DFT results

| compound | case | functional | remark | shortest distance from the molecule's N to the surface's Zn [Å] | elongation of the molecule's most stretched Si-N bond on adsorption [%] | net Bader charge of the adsorbed molecule [e] |
|---|---|---|---|---|---|---|
| ZnO(0001) (wurtzite, hydroxylated, bridging OH 5.6/nm²) | (dimethylamino)trimethylsilane adsorbed, A = 1.08 nm² per cell | r²SCAN+rVV10 | includes a rearrangement of the surface; the polar slab has an unscreened field | 2.30 | 4 | 0.02 |